Computed values

* C16H8Br2F4N2 (P-1): r²SCAN+rVV10 electron density of states mass 8.0 m_e, effective density of conduction states at 300 K 5.7e+20 per cm³, distance to the next conduction band 0.40 eV, hole mass 3.8 m_e, hole density of states mass 5.3 m_e, effective density of valence states at 300 K 3.1e+20 per cm³
* RhPt2Zn3 (P4/mmm): r2SCAN electrons per atom (filled shells, Rh 4d) 8.8, band centre from the Fermi level (filled shells, Rh 4d) -2.15 eV, electrons per atom (filled shells, Pt 5d) 9.3, band centre from the Fermi level (filled shells, Pt 5d) -3.53 eV, electrons per atom (filled shells, Zn 3d) 10, band centre from the Fermi level (filled shells, Zn 3d) -7.28 eV
* Li2Rb3F5 (I4/mmm): r2SCAN energy above hull 11 meV/atom, cohesive energy 3.96 eV/atom, density 3.77 g/cm³
* MnSr2N3 (Cmce): HSE06 computed least direct gap 1.65 eV